Cd2Zn2SeTe3 (R3m) / PBEsol / elastic tensor component C33: 85.55 GPa / elastic tensor component C44: 15.24 GPa / ν_VRH: 0.332 / aggregate compressional wave velocity VP: 3.479 km s⁻¹ / speed of sound (shear waves, polycrystal): 1.743 km s⁻¹ / Debye temperature from elastic constants: 188.4 K
FeCo4 (R-3m), on the lattice of IrCo4 / PET-OMat-S (machine-learned potential) / lowest zone-centre optic mode frequency (negative when imaginary): 64.32 cm-1